ωB97X-D3(BJ) run on gas-phase oxidative addition of HI to Ru(CH2CHCH2)2 to form RuH(CH2CHCH2)2I finished: Hirshfeld charge of Ru in the first reactant = 0.36 e, I–H interatomic distance for the bond undergoing reaction in the second reactant = 1.61 Å, second-reactant Mayer bond order for the I–H bond that undergoes reaction = 0.99, I Hirshfeld charge (reactant 2) = -0.06 e
rev-vdW-DF2 run on HfO2(001) (monoclinic, hydroxylated, 7.6 bridging OH/nm²), band of the bend of OH bonded to two Hf (the 2nd highest in wavenumber of 5 such; 4 modes per cell) at the reacting site before the step O-H* + HfCl4 → O-HfCl3* + HCl, computational cell 1.1 nm² in area (remark: such values missed their lab check in r2SCAN+rVV10) finished: intensity-weighted ⟨ν̃_harm⟩ = 692 cm^-1
PBEsol on HSE06 geometries run on 3C-silicon carbide, point defect Au_Si, 3C polytype, charge -1, spin 1, about C3v symmetry, nucleus: Au with 4 C at 2.11 to 2.14 Å, part of the defect and with the most spin (remark: the ground state is unsure) finished: N↑ − N↓ in the atom's Voronoi cell = 0.367 electrons
r2SCAN on r2SCAN+rVV10 geometries run on freestanding (111)-oriented HfO2 thin film 6 cation layers thick, cut from the ferroelectric orthorhombic Pca2_1 phase, c-polarized, +P face with 1 extra OH⁻ and −P face with 1 extra H⁺, doped 2 Al for Hf with 1 O vacancy per 45 Å² cell, dopants at the −P surface (remark: not checked against measurements; includes a lasting rearrangement of the host; sensitive to the arrangement of H) finished: vacuum-level step change ΔΔE_vac (doped minus undoped, positive minus negative side of the polarisation) = -0.95 eV
r2SCAN with HSE06 band edges run on ordered Mg0.25Zn0.75Se (space group P-43m, No. 215), point defect Co_i, alloy with ordered site occupancies (remark: a lower state may be missing; less sure for a partly filled d or f shell; the host's gap may be too narrow) finished: (+2/+1) CTL above the VBM = 0.69 eV, (+2/+1) CTL below the CBM = 1.95 eV, (+1/0) CTL above the VBM = 2.54 eV, (+1/0) CTL below the CBM = 0.10 eV
PBEsol on HSE06 geometries run on ordered Hf0.5Zr0.5O2 (space group Pc, No. 7), Al_Zr-H_i complex, polar orthorhombic phase, Hf and Zr in alternate (001) planes, charge -1, spin 1/2, about C1 symmetry, nucleus: Zr with 7 O at 2.06 to 2.28 Å, 3.47 Å from the atom with the most spin (remark: this charge is never the stable one) finished: N↑ − N↓ in the atom's Voronoi cell = 0.084 electrons
rev-vdW-DF2 run on HCOOH adsorbed on Rh(111) precovered with 3.0 CH2CHCH2 per nm², 1.01 nm² cell (remark: this method missed its lab check on clean surfaces) finished: binding energy to the surface (negative if bound) = -0.62 eV
DFT-PBEsol run on vanadium trialuminide (space group I4/mmm, No. 139), D0₂₂-type, tensile strain along [100] with all other stress components relaxed (remark: not checked against measurements; in r2SCAN an instability sets in before the peak) finished: engineering tensile strain at peak stress = 13.8 %